{"formula": "α-cristobalite SiO₂(101) slab with 4.9 single Si–OH groups per square nanometer of surface", "case": "reaction O-Ga(NMe2)2* + NH3 → O-Ga(NH2)(NMe2)* + HNMe2 (co-reactant's ligand exchange; following O-H* + Ga(NMe2)3 → O-Ga(NMe2)2* + HNMe2; the grafted Ga is bonded to one O and one OH of the surface), A_cell = 1.63 nm²", "xc": "r²SCAN+rVV10", "remark": "the saddle covers only a later part of the step", "TS bond length of the new Ga-N bond [Å]": 1.93, "TS bond length of the new H-O bond [Å]": 1.34, "TS bond length of the new H-N bond [Å]": 1.03, "TS bond length of the scissile N-H bond [Å]": 1.18, "TS bond length of the scissile O-H bond [Å]": 2.08, "TS bond length of the scissile Ga-N bond [Å]": 2.03}